When KMgBO3 [P213] is calculated with DFT-r2SCAN, the effective mass of electrons is 0.55 m0.